WSi2 in I4/mmm, interstitial O
functional: RPBE + defect scattering theory
remark: not checked against measurements; only the initial slope, as a whole at.% may add far less
isotropic average of the dilute-limit defect resistivity per at.%: 34.0 μΩ cm per at.%

Si(100)-(2×1):F with F–Si–Si–F dimers, Cl atom (bonded to Si of the surface) of reacted HfCl4 (split into Cl3FHf (with F from the slab, on F) and Cl (on Si)), areal coverage of 0.85 per square nanometer
functional: r2SCAN ΔSCF on r2SCAN+rVV10 geometries
remark: its lab check passed, but had no case like this; other products may be lower
Cl 2p3/2 core ionization energy (relative to the vacuum level of the surface with no adsorbate, calibrated using one experimental peak): 205.05 eV